With r2SCAN+rVV10, we obtain for Ba5Bi3F in I4/mcm, no. 140 an electron effective mass m* of 0.42 m0.